DFT results

DFT-r2SCAN predicts that a Zn atom (bonded to 3 O; 2.67 Å from the defect) at interstitial H (charge -1; as a hydroxyl; nearest metals Ga at 2.4 Å, Zn at 2.7 Å, In at 2.7 Å, In at 2.9 Å and Ga at 2.9 Å) in low-density non-crystalline InGaZnO4 (mass density 4.75 g/cm³) (remark: such values missed their lab check; a learned potential made the glass; it may ionize in a larger cell; metals trap two of the electrons, and in HSE06 such forms are almost never as stable as charge +1) has a zinc-67 quadrupolar coupling C_Q of 48.4 MHz and a quadrupolar asymmetry parameter ηQ of 0.54. HSE06 on r²SCAN geometries predicts that a Zn atom (bonded to 4 O; 3.29 Å from the defect) at interstitial H (charge +1; as a hydroxyl; nearest metals Zn at 2.3 Å, Ga at 2.4 Å, Ga at 2.7 Å, Zn at 2.8 Å and Zn at 3.2 Å) in amorphous oxide with a metal composition of In:Ga:Zn = 1:1:4 (remark: such values missed their lab check; a learned potential made the glass; includes a lasting rearrangement of the glass) has a zinc-67 quadrupolar coupling C_Q of 39.8 MHz.